NbSnS4 (P2/m) | r2SCAN+D3(BJ) | volume: 21.8 Å³ per atom